{"formula": "ion-pair production in the gas phase (e + MoO2(OH)2 → MoO(OH)2⁺ + O⁻ + e)", "xc": "B2GP-PLYP-D3(BJ)//ωB97X-D3(BJ)", "remark": "not checked against measurements", "thermodynamic threshold (T = 0 K) [eV]": 13.20}
{"formula": "solid Cd(Me)2", "case": "molecular crystal, space group P21/c, 4 formula units per primitive cell", "xc": "rev-vdW-DF2", "dens. [g/cm3]": 2.452, "unit-cell length along the unique axis [angstrom]": 7.695, "wavenumber of the lowest-lying optical phonon at the Brillouin zone center [cm-1]": 23}
{"formula": "the reaction CHNH* → CNH* + H* on Ru(10-15)", "xc": "harmonic transition-state theory on RPBE//rev-vdW-DF2", "decadic logarithm of the forward rate coefficient in s⁻¹ at 200 °C": 12.7, "decadic logarithm of the forward rate coefficient in s⁻¹ at 300 °C": 12.8, "decadic logarithm of the forward rate coefficient in s⁻¹ at 400 °C": 12.9, "log10(k_rev/s⁻¹) at 300 °C, per site at unit coverages": 6.3}
{"formula": "clean (100) surface of silicon with p(2×2) ordering of buckled dimers", "case": "surface Si atom (bonded to 3 Si, and to Si of the adsorbate; 0.3 Å below the adsorbate-free surface's top heavy atom) beside reacted Si2Cl6 (split into Cl5Si2 (on Si) and Cl (on Si)), coverage 0.85 per nm²", "xc": "r²SCAN+rVV10", "remark": "other products may be lower", "minimum Si–Si bond length [angstrom]": 2.36, "max. Si-Si bond distance [angstrom]": 2.41, "Si–Si(adsorbate) bond length [angstrom]": 2.33}
{"formula": "NH3(ads) on Si0.5Ge0.5(100)-(2×1)-Cl, with two Cl per dimer, one on each atom", "case": "coverage 0.82 per nm², intact", "xc": "rev-vdW-DF2//r²SCAN+rVV10", "remark": "not checked against measurements; one random arrangement of the alloy", "E_ads (negative for stable adsorption) [eV]": -0.48}
{"formula": "reaction W((CH3)3CN)2(N(CH3)2)2(g) + 2 SiHCl3(g) + 3 H2(g) → WSi2(s) + 2 CH3C(CH2)CH3(g) + 2 CH3NCH2(g) + 6 HCl(g) + 2 NH3(g)", "xc": "ωB97M(2) with measured sublimation enthalpies and rev-vdW-DF2's formation energy of the solid", "remark": "the same calculation in ωB97M-V missed its lab check", "298 K reaction enthalpy [eV]": 6.22}
{"formula": "AlMe3 adsorbed on bare anatase TiO2(001)", "case": "coverage 0.78 per nm², intact", "xc": "r²SCAN+rVV10", "remark": "not checked against measurements; the real surface's reconstruction is left out; counts from the monomer, though the vapour can be largely dimers; at best metastable, as a reacted form is lower in r2SCAN+rVV10; a bond of the surface opens", "E_ads (negative for stable adsorption) [eV]": -2.48}
{"formula": "the reaction cyclo[CH2CH2CH2CH2CH2CH2]* → cyclo[CH2CH2CH2CH2CH2CH]* + H* on Si-terminated Mo5Si3(110)", "xc": "harmonic transition-state theory on RPBE//rev-vdW-DF2", "remark": "no saddle was found on the path", "log10(k_rev/s⁻¹) at 300 °C, per site at unit coverages": 1.0, "log10 of the reactive uptake coefficient per gas-surface collision at T = 300 °C": -16.3}
{"formula": "amorphous SiO2 with 4.1 OH per nm²", "case": "Si atom (in C7H8OSi; bonded to O and C, and to 2 O of the surface) of the adsorbed product of the step O-H* + O-SiPh(OMe)2* → (O)2SiPh(OMe)* + MeOH (earlier: SiPh(OMe)3 binds at O-H and loses OMe as MeOH), coverage 0.69 per nm²", "xc": "HSE06 ΔSCF on r²SCAN+rVV10 geometries", "remark": "not checked against measurements; one small patch, and a learned potential made the glass; the surface is metastable, as it has a lower form; the product may have lower forms", "core-level Si 2p3/2 binding-energy shift (relative to Si bonded to 3 O and C in gaseous SiPh(OMe)3) [eV]": 0.97}
{"formula": "a free-standing (110) film of 6 cation layers cut from tetragonal (P42/nmc) Hf0.5Zr0.5O2", "case": "indexed on a 3.6 × 3.6 × 5.2 Å cell, Hf and Zr in alternate planes, with 2 NH3 taken up on each face per 26 Å² cell", "xc": "r²SCAN on r²SCAN+rVV10 geometries", "remark": "not checked against measurements", "bulk energy difference ΔE, parent phase minus monoclinic (P21/c) phase [meV per cation]": 114.1}
{"formula": "beta-Si3N4", "case": "nearest-neighbor P_Si–C_Si pair, charge -1, C1 symmetry, local vibrational mode: the highest of 5, mainly a stretch of N-P", "xc": "HSE06 at r²SCAN's lattice", "ω_harm [cm-1]": 1318}
{"formula": "Ta(NH2)Cl5* dissociation to Ta(NH)Cl5* + H* over ε-TaN(10-11) with N termination", "xc": "harmonic transition-state theory on RPBE//rev-vdW-DF2", "decadic logarithm of the forward rate coefficient in s⁻¹ at 200 °C": 8.0, "decadic logarithm of the forward rate coefficient in s⁻¹ at 300 °C": 8.9, "decadic logarithm of the forward rate coefficient in s⁻¹ at 400 °C": 9.5, "log10(k_rev/s⁻¹) at 300 °C, per site at unit coverages": -3.3}